First-principles data

gallium nitride, Ca incorporated on the Ga sublattice adjacent to F incorporated on the N sublattice (Ca(Ga)–F(N)), charge 0, spin 1/2, about C1 symmetry, nucleus: Ga with 3 N at 1.96 Å, with the most spin by hybrid DFT (HSE06) (remark: this charge is never the stable one; the isotropic part lacks core polarization) => isotropic ⁶⁹Ga hyperfine coupling a 2110 MHz, axial ⁶⁹Ga hyperfine coupling b (A∥ = a + 2b) 98.3 MHz